(0001) YLuO3 surface [R-3], 9.9 Å film
functional: DFT-PBEsol
electron affinity (EA): 1.2 eV

(0 1 0) Pb3SnS4 surface [P2_1/m], 10.3 Å film
functional: DFT-HSE06
electron affinity (EA): 3.4 eV

(11-20) CdGaAsS surface [R3m], 4.0 Å film
functional: DFT-HSE06
electron affinity (EA): 3.2 eV

(0 1 0) In3GaPAs3 surface [Cm], 6.3 Å film
functional: PBEsol+D3
electron affinity (EA): 4.5 eV